{"compound": "m-ZrO2 (010) slab in vacuum (P21/c, 6 cation layers)", "system": "surface oxygen replaced by chlorine (2 Cl per O), 1 O exchanged per side per 27 Å²", "method": "r2SCAN+rVV10", "remark": "not checked against measurements", "mean surface M–(μ_2-Cl) bond distance [Å]": 2.58, "mean Bader charge qB of μ_2-Cl at the surface [e]": -0.64, "mean surface M–(μ_2-O) bond distance [Å]": 1.93, "mean Bader charge qB of μ_2-O at the surface [e]": -1.15, "mean surface M–(μ_3-O) bond distance [Å]": 2.09, "mean Bader charge qB of μ_3-O at the surface [e]": -1.31}